{"compound": "Al7BN8", "space_group": "Cm", "system": "interstitial Mn, an ordered alloy, in the growth that favours it most, with chemical potentials relative to the elements of -0.09 eV for Mn", "method": "r2SCAN with HSE06 band edges", "remark": "a lower state may be missing; the host itself is unstable; the chemical potentials are unsure; not checked against measurements", "formation energy with Fermi level in mid gap [eV]": 2.47}
{"compound": "cubic GaSb", "system": "lead-on-gallium substitution, with the pure elements as reservoirs", "method": "HSE06", "remark": "an unsure finite-size correction; not checked against measurements", "formation energy with Fermi level in mid gap [eV]": 1.39, "most stable charge with Fermi level in mid gap [e]": 1, "formation energy with Fermi level at valence band top (charge +1) [eV]": 0.95}